Calculated properties

Calculations on the cubic Co2VAl(211) surface (space group Fm-3m) with r2SCAN yield a surface energy of 3.04 J/m².